r2SCAN+rVV10 predicts that In-doped anatase TiO2 with 1 In on the Ti sublattice and 1 H at interstitial sites per 8 f.u. (lowest arrangement found, stress-free, space group Cm, the ideal anatase cell's axes a ≤ b) (remark: this method missed its lab check) has a frequency of the a-polarised soft phonon of 107 cm⁻¹, a wavenumber of the soft transverse optical phonon polarised along b of 59 cm⁻¹, a frequency of the soft mode polarized along c of 117 cm⁻¹, a soft-mode share of the a-axis lattice permittivity of 0.38, a fraction of the b-axis ionic permittivity due to the soft mode of 0.18 and a c-axis soft-mode contribution normalized to the c-axis ionic dielectric constant of 0.12.

r2SCAN+rVV10 gives TiI4 on an otherwise clean Ru(0001) surface (coverage 0.99 per nm², intact) (remark: this method missed its lab check; partly dissociated, with a bond stretched by over 18%; at best metastable, as a reacted form is lower in r2SCAN+rVV10) an adsorption energy, defined as E(adsorbate/surface) − E(surface) − E(free adsorbate) of -5.86 eV.

ωB97M-V//ωB97X-D3(BJ) gives the gas-phase dissociation NbO(OMe)⁻ → Nb(OMe)⁻ + O (remark: not checked against measurements; a ground state's spin is unsure) a dissociation energy D_0 of 7.76 eV.

r²SCAN predicts that an extra Cl atom in amorphous Ti37Al27C36 (in one cell, at the highest saddle of the easiest endless path, with nearby atoms Al 2.35, Al 2.44, Ti 2.46, Ti 2.47, Ti 2.86 Å away, without zero-point energy) (remark: not checked against measurements; a site's energy may be too low, if the glass itself settled; a most stable site has a host atom moved to another place, and a lower one may have been missed; for H in metallic glasses such barriers are mostly above the measured ones; a learned potential made the glass) has an activation energy for diffusion of 2.14 eV.

r2SCAN-D4//ωB97X-D3(BJ) gives the gas-phase dissociative electron attachment e⁻ + ZnMe(nBu) → ZnMe + nBu⁻ (remark: not checked against measurements) an Eth (thermochemical, 0 K) of 2.89 eV.

CCSD(T)//ωB97X-D3(BJ) gives the gas-phase dissociative ionization e⁻ + SiMe3(OH) → SiMe2(OH) + CH3⁺ + 2 e⁻ (remark: not checked against measurements) an Eth (thermochemical, 0 K) of 13.79 eV.

binary-encounter-Bethe (BEB) theory on Hartree-Fock orbitals with an ωB97M-V threshold gives gaseous SeO2Br2 (name: dibromodioxoselenium) (remark: not checked against measurements) an electron-impact ionization rate constant (Maxwellian EEDF, Te = 2 eV) of 1.4e-16 m³/s, an electron-impact ionization rate constant (Maxwellian EEDF, Te = 3 eV) of 1.5e-15 m³/s, an electron-impact ionization rate constant (Maxwellian EEDF, Te = 5 eV) of 1.2e-14 m³/s and an electron-impact ionization rate constant (Maxwellian EEDF, Te = 10 eV) of 7.4e-14 m³/s.

PBE0-D3(BJ)//ωB97X-D3(BJ) gives the gas-phase protolysis WH2Cp2 + HI → WH2CpI + CpH (remark: the same calculation in ωB97M-V missed its lab check on activation energies; the saddle lies below the separated products) an enthalpy barrier at 298 K with respect to the free reactants on the singlet potential energy surface of 70.3 kJ mol⁻¹.

r2SCAN+rVV10 gives a wurtzite AlN(0001) film sandwiched between two Al(111) electrodes under short-circuit boundary conditions (10 cation planes thick, fcc Al strained to fit the film, abrupt single-domain model) (remark: not checked against measurements; an electrode reconstructed) an out-of-plane polarization at the film center normalized to the bulk value of 100 %.

RPBE//rev-vdW-DF2 predicts that the reaction Al(N(CH3)2)2(Me-amd)* → Al(N(CH3)2)2* + Me-amd* on Al/Rh-terminated RhAl(110) (Me-amd: N,N'-dimethylacetamidinate) (remark: this method puts whole depositions too far uphill) has a reaction energy at infinite separation of the adsorbed species of -0.32 eV.

PBEsol ΔSCF on r2SCAN+rVV10 geometries predicts that a surface Ti atom (bonded to 8 Si, and to I of the adsorbate; level with the adsorbate-free surface's top heavy atom; one of 2 alike) beside intact adsorbed SiH2I2 on bare C54-TiSi2(001) (coverage 0.64 per nm²) (remark: its lab check passed, but had no case like this; the thin slab distorts; the surface is metastable, as it has a lower form; at best metastable, as a reacted form is lower) has a binding energy offset of the titanium 2p3/2 photoemission peak from the substrate's own peak of 0.46 eV.

r²SCAN gives a Zn atom (bonded to 4 O; 2.68 Å from the defect) at interstitial H (charge +1; as a hydroxyl; nearest metals Zn at 2.3 Å, In at 2.5 Å, Zn at 2.7 Å, Zn at 2.7 Å and Zn at 2.8 Å) in amorphous InZnO_x (In/Zn = 1/3) (remark: such values missed their lab check; a learned potential made the glass; includes a lasting rearrangement of the glass) a nuclear quadrupole coupling constant C_Q of ⁶⁷Zn of 45.6 MHz and an asymmetry parameter of the nuclear quadrupole interaction of 0.21.

harmonic transition-state theory on r2SCAN+rVV10//rev-vdW-DF2 predicts that the surface reaction RhCl3(ads) + H(ads) → RhCl2(ads) + HCl(ads) on the Si-terminated (011) surface of MnP-type RhSi (lattice parameters b < a < c) (remark: the same calculation in rev-vdW-DF2 missed its lab check on barriers; the saddle is only one stage's, and another may be higher; DFT didn't follow the whole path) has a log10 of the forward rate constant in s⁻¹ at 200 °C, per site at unit coverages of 4.8, a log10 of the forward rate constant in s⁻¹ at 300 °C, per site at unit coverages of 6.4, a log10 of the forward rate constant in s⁻¹ at 400 °C, per site at unit coverages of 7.4 and a base-10 logarithm of the per-site reverse rate constant in s⁻¹ at 300 °C and unit coverages of 10.0.

scalar-relativistic PBE0 predicts that an isolated pair of neutral Co and Ni atoms (lowest electronic state found, relative to the separate atoms) (remark: not checked against measurements) has an interaction potential at an internuclear distance of 1.2 Å of 24.60 eV, an interaction potential at an internuclear distance of 1.3 Å of 14.60 eV, an interaction potential at an internuclear distance of 1.4 Å of 8.220 eV, an interaction potential at an internuclear distance of 1.5 Å of 4.394 eV, an interaction potential at an internuclear distance of 1.6 Å of 2.136 eV and an interaction potential at an internuclear distance of 1.8 Å of -0.261 eV.

r2SCAN+rVV10 predicts that EtSH adsorbed on a free sheet of graphene (coverage 0.77 per nm², intact) has a nearest nonbonded approach of adsorbate H to surface C of 2.82 Å.

HSE gives Re_Pt defect in a free-standing 1T-PtSe2 monolayer (remark: a charge is only barely stable; such values missed their lab check) a (0/1−) CTL above the VBM of 1.92 eV, a (0/1−) CTL below the CBM of 0.06 eV and a (0/-1) transition level referenced to vacuum of -4.21 eV.

HSE predicts that wurtzite AlN with Ga on 16.7% of the cation sites and La on 16.7% of the cation sites (stress-free, one quasi-random Al32Ga8La8N48 cell, single domain) (remark: not checked against measurements) has a piezoelectric tensor component e33 of 1.15 C/m², a piezoelectric tensor component e31 of -0.54 C/m², a piezoelectric tensor component e15 of -0.50 C/m² and an e31,eff of a substrate-clamped thin film of -0.92 C/m².

PBE0-D3(BJ)//ωB97X-D3(BJ) gives the gas-phase EI fragmentation GeH2F2 + e⁻ → [GeH2F]⁺ + F + 2e⁻ (remark: not checked against measurements) an Eth (thermochemical, 0 K) of 13.65 eV.

r2SCAN-D4//ωB97X-D3(BJ) gives the reactant complex of the gas-phase insertion PtCl2(CO)2 + SiCl2 → Pt(SiCl3)Cl(CO)2 (singlet) (remark: not checked against measurements) a H(298 K) − ΣH(free reactants, 298 K) of -32.8 kJ mol⁻¹.

B2GP-PLYP-D3(BJ)//ωB97X-D3(BJ) gives the gas-phase dissociative ionization e⁻ + CrO2 → CrO⁺ + O + 2 e⁻ (remark: not checked against measurements; spin-contaminated) an Eth (thermochemical, 0 K) of 14.27 eV.

DD-r2SCAN predicts that an arsenic dopant on a nitrogen site (AsN) in beta-Si3N4 (on the N site with 3 Si neighbours at a mean 1.73 Å, net spin 0 μB at charge +2 and 1 μB at charge +1) (remark: one charge is never the lowest (negative U); other motions may carry the capture; such barriers missed their lab check, and real ones can be far lower) has a Marcus barrier for hole capture in charge state +1 of 0.03 eV.

LAK on r2SCAN geometries gives a Zn atom (bonded to 3 O; to 4 O without the defect; 3.18 Å from the defect) at an O vacancy holding two H (charge +2; as one H on metal and a hydroxyl; the missing O was bonded to 1 In, 1 Ga and 1 Zn; nearest metals Zn at 1.7 Å, Ga at 2.0 Å, In at 2.8 Å, Zn at 3.3 Å and Zn at 3.3 Å) in a-In–Ga–Zn–O with cation ratio In:Ga:Zn = 5:1:6 (remark: such values missed their lab check; a learned potential made the glass) a nuclear quadrupole coupling constant C_Q of ⁶⁷Zn of 51.0 MHz.

scalar-relativistic CCSD(T) predicts that an isolated pair of neutral W and Hg atoms (lowest electronic state found, classical scattering by the repulsive part of the potential, by centre-of-mass energy) (remark: not checked against measurements; less sure, as one determinant describes the pair poorly) has a σm at 100 eV of 5.76 Å² and a σm at 300 eV of 3.77 Å².

PBEsol (partly with r2SCAN force constants) + T-matrix and Boltzmann transport predicts that Al on In's site in zinc-blende InP (space group F-43m) (neutral, 1e20 defects/cm³) (remark: the same calculation in r2SCAN missed its lab check) has an avg. phonon-defect scattering rate (ΔM only, f = 0.5 THz) of 0.033 ns⁻¹, an avg. phonon-defect scattering rate (ΔM only, f = 1 THz) of 0.62 ns⁻¹, an avg. phonon-defect scattering rate (ΔM only, f = 1.5 THz) of 4.6 ns⁻¹, an avg. phonon-defect scattering rate (ΔM only, f = 2 THz) of 26 ns⁻¹ and an avg. phonon-defect scattering rate (ΔM only, f = 3 THz) of 120 ns⁻¹.

ωB97M-V//ωB97X-D3(BJ) gives gaseous SiMe(SMe) (name: (methanethiolato)(methyl)silicon) (remark: not checked against measurements) an EA_ad of 0.37 eV.

scalar-relativistic ωB97M-V gives an isolated pair of neutral Cd and Ir atoms (lowest electronic state found, relative to the separate atoms) (remark: not checked against measurements; lacks spin-orbit coupling, which matters here) an interaction potential at an internuclear distance of 1.1 Å of 181.4 eV, an interaction potential at an internuclear distance of 1.2 Å of 117.8 eV, an interaction potential at an internuclear distance of 1.3 Å of 76.72 eV, an interaction potential at an internuclear distance of 1.4 Å of 50.09 eV, an interaction potential at an internuclear distance of 1.5 Å of 32.76 eV and an interaction potential at an internuclear distance of 1.6 Å of 21.35 eV.

r2SCAN+rVV10 on rescaled rev-vdW-DF2 geometries predicts that Sn in place of one Pd atom in the top plane of the Pd(100) surface (remark: the same calculation in rev-vdW-DF2 missed its lab check on pure metals) has a formation energy of substitutional Sn on the Pd site (relative to bulk solid α-Sn and Pd) of -2.66 eV and an energy of segregation from the corresponding site 3.9 Å deep to this site (negative if favorable) of -0.28 eV.

ωB97M-V//ωB97X-D3(BJ) gives gaseous ZrMeCl2⁻ (anion of: dichloro(methyl)zirconium) (remark: a ground state's spin is unsure) a spin multiplicity of the ground state of 1.

a collision-limit estimate on PBE0-D3(BJ) gives the gas-phase reaction GaCl3(PMe3) → GaCl3 + PMe3 (remark: not checked against measurements) a log10 k∞ (s⁻¹), upper bound, 200 °C of 0.8, a log10 k∞ (s⁻¹), upper bound, 300 °C of 3.9 and a log10 k∞ (s⁻¹), upper bound, 400 °C of 6.0.

LDA predicts that an anatase TiO2 supercell of 12 formula units with 2 Ti replaced by Nd and 1 O vacancy (lowest arrangement found, stress-free, space group P1, the ideal anatase cell's axes a ≤ b, single domain at 0 K and fixed strain) (remark: the same calculation in r2SCAN+rVV10 missed its lab check; the anatase cell is partly reconstructed) has a Tr(ε_static)/3 of 24.2, a static κ along the a axis of 27.1, a total (electronic + ionic) dielectric constant along b of 24.7 and a total (ionic + electronic) dielectric constant in the c direction of 20.7.

HISS predicts that a carbon–zinc defect pair (CSi–ZnSi) in Si (net spin 1 μB at charge -1 and 0 μB at charge -2) (remark: such values missed their lab check) has a vertical emission energy for radiative electron capture at charge state -1 of 0.33 eV, a vertical defect-to-conduction-band transition energy, initial charge -2 of 0.76 eV, a vertical emission energy for radiative hole capture at charge state -2 of 0.67 eV and a vertical absorption energy for exciting a valence band electron to the defect at charge -1 of 1.10 eV.

RPBE//rev-vdW-DF2 gives SiHF on the (111) surface of iridium (remark: the same calculation in rev-vdW-DF2 missed its lab check) a formation energy (gas-phase references: HF, SiH4, H2) of -2.36 eV.